DFT results

Crystal	Symmetry	System	Method	Remark	Result
Ca$_{2}$MnAs$_{2}$	Ibam	-	r2SCAN with spin–orbit coupling	-	orbital magnetic moment of manganese with spins along [−0.17 1 0] 0.018 μB; orbital magnetic moment of manganese with spins along [1 0.05 0] 0.017 μB
Ba$_{4}$P$_{2}$O	Cmce	-	r2SCAN with spin–orbit coupling	The undoped crystal's own electrons and holes change the coefficient by 10 μV/K or more up to 10¹⁸ per cm³ at 900 K, and the second set's often at heavier doping and lower temperature too. Those values hang on the gap, and on giving electrons and holes the same relaxation time. r2SCAN usually makes a gap too narrow. HSE06 gives these bands a gap of 1.58 eV	undoped Seebeck coefficient at 600 K -528 μV/K
Na2MnTiSe4	P2/m	-	r2SCAN with spin–orbit coupling	-	orbital magnetic moment of manganese with spins along [−0.19 0 1] 0.017 μB; orbital magnetic moment of titanium with spins along [−0.19 0 1] -0.016 μB; orbital magnetic moment of manganese with spins along [1 0 0.43] 0.013 μB; orbital magnetic moment of titanium with spins along [1 0 0.43] -0.014 μB
CaRhIn$_{4}$	Pmma	-	HSE06 with spin–orbit coupling	-	undoped Seebeck coefficient at 600 K 2 μV/K; undoped Seebeck coefficient at 900 K 4 μV/K
C4H4CoN2O10V4	P21/m	-	r2SCAN+rVV10 shifted to the HSE06 gap	-	real part of the complex refractive index at 589 nm 2.61
rhombohedral LaAlO$_{3}$	-	$\mathrm{H_{i}}$–$\mathrm{Va_{O}}$	PBE0	the atom fills the vacancy	E(+1/+3) - E$_{VBM}$ 2.19 eV
ZrMo$_{2}$O$_{8}$	C2/m	$\mathrm{O_{i}}$, in the growth that favours it most	r2SCAN+rVV10 with HSE06 band edges	-	defect formation energy of the +4 charge state for E$_{F}$ at the valence band edge -1.48 eV; defect formation energy of the +3 charge state for E$_{F}$ at the valence band edge -1.00 eV; defect formation energy of the +2 charge state for E$_{F}$ at the valence band edge -0.14 eV; defect formation energy of the +1 charge state for E$_{F}$ at the valence band edge 0.80 eV
Sc$_{3}$FePd$_{2}$	P4/mmm	-	DFT (r2SCAN)	metallic, and in good metals electrons carry most of the heat	bulk/shear modulus ratio 2.97; transverse acoustic velocity 2.27 km/s; Debye-averaged speed of sound 2.55 km/s; Debye temperature T$_{D}$ 294 K; minimum lattice thermal conductivity κ$_{min}$ 0.77 W/(m K)
Ni2O(SO4)	C2/m	at 300 K	r2SCAN+U	-	four-phonon percentage of the total scattering rate of heat-carrying phonons 26; coherences' conductivity κ$_{C}$ as a percentage of total lattice thermal conductivity 19
FeAu$_{2}$ScO$_{6}$	C2/c	-	r2SCAN with spin–orbit coupling	-	anisotropy constant K 0.11 MJ/m³; magnetic anisotropy energy (MAE) 0.084 meV per magnetic atom
CrPd$_{2}$Pt	P4/mmm	-	DFT (r2SCAN)	-	η$_{Q}$(Pt) 0.00
Hg$_{3}$SiS$_{2}$F$_{6}$	P$\bar{3}$m1	hole-type charge carriers	HSE06 with spin–orbit coupling	-	thermopower S with 1e+18 carriers/cm³ at 600 K 776 μV/K; thermopower S with 1e+19 carriers/cm³ at 600 K 577 μV/K; thermopower S with 1e+20 carriers/cm³ at 600 K 380 μV/K; thermopower S with 1e+21 carriers/cm³ at 600 K 192 μV/K
Ba$_{4}$AlGe$_{3}$	Pmm2	-	DFT (r2SCAN)	-	principal EFG component V$_{zz}$ at the Al site 1.41 ×10²¹ V/m²; η$_{Q}$(Al) 0.74; magnitude of e²qQ/h at the Al site 4.99 MHz; highest ν$_{NQR}$(Al) 1.38 MHz
MnGa$_{2}$TeSe$_{3}$	P1	-	r2SCAN+rVV10	-	1D u$_{rms}$(Mn) at 0 K 0.051 Å; 1D u$_{rms}$(Ga) at 0 K 0.045 Å; 1D u$_{rms}$(Te) at 0 K 0.041 Å; 1D u$_{rms}$(Se) at 0 K 0.045 Å
beta-K$_{2}$Te$_{2}$	-	hole-type charge carriers	r2SCAN with spin–orbit coupling	The undoped crystal's own electrons and holes change the coefficient by 10 μV/K or more up to 10¹⁹ per cm³ at 900 K, and the second set's often at heavier doping and lower temperature too. Those values hang on the gap, and on giving electrons and holes the same relaxation time. r2SCAN usually makes a gap too narrow. HSE06 gives these bands a gap of 1.19 eV	peak thermoelectric power factor per relaxation time at 600 K 8.2 ×10¹⁰ W/(m K² s); peak thermoelectric power factor per relaxation time at 900 K 13 ×10¹⁰ W/(m K² s)
Ba$_{3}$Sc$_{2}$O$_{5}$F$_{2}$	I4/mmm	n-type carriers	HSE06 with spin–orbit coupling	-	thermopower S with 1e+18 carriers/cm³ at 300 K -472 μV/K; thermopower S with 1e+19 carriers/cm³ at 300 K -280 μV/K; thermopower S with 1e+20 carriers/cm³ at 300 K -109 μV/K; thermopower S with 1e+21 carriers/cm³ at 300 K -68 μV/K
Te$_{2}$SeO$_{7}$	Pmn2$_{1}$	$\mathrm{Te_{i}}$, in equilibrium with the phases into which the crystal would decompose	r2SCAN+rVV10 with HSE06 band edges	further charges may be stable	defect formation energy of the +1 charge state for E$_{F}$ at the valence band edge 1.24 eV
VRhPt$_{2}$	P4/mmm	-	r2SCAN with spin–orbit coupling	-	anisotropy constant K -2.75 MJ/m³; magnetic anisotropy energy (MAE) -0.98 meV per magnetic atom
MoPt$_{2}$Cu	Pmmm	-	DFT (r2SCAN)	-	η$_{Q}$(Mo) 0.08; principal EFG component V$_{zz}$ at the Pt site 10.5 ×10²¹ V/m²; η$_{Q}$(Pt) 0.86
Ba2Zn2Sb2O	P63/mmc	-	HSE06 with spin–orbit coupling	-	undoped a-axis Seebeck coefficient at 600 K -29 μV/K
BiHfIrO$_{6}$	P$\bar{3}$1c	-	DFT (r2SCAN)	-	magnetic Curie temperature 186 K; D$_{sw}$ 246 meV Å²; magnetic exchange stiffness (A$_{ex}$) 1.6 pJ/m
Ti$_{3}$CoN	Cmcm	-	r2SCAN with spin–orbit coupling	-	anisotropy constant K 0.020 MJ/m³; magnetic anisotropy energy (MAE) 0.0080 meV per magnetic atom
SrCa$_{2}$Au	Pnma	197Au Mössbauer spectroscopy	DFT (r2SCAN)	-	Au quadrupole splitting 1.79 mm/s; principal EFG component V$_{zz}$ at the Au site 15.7 ×10²¹ V/m²; η$_{Q}$(Au) 0.68
Mg$_{2}$SiO$_{4}$	Cmc2$_{1}$	$\mathrm{Mg_{i}}$, in the growth that favours it most	r2SCAN with HSE06 band edges	further charges may be stable	defect formation energy of the +2 charge state for E$_{F}$ at the valence band edge -2.81 eV; defect formation energy of the 0 charge state for E$_{F}$ at the valence band edge 6.03 eV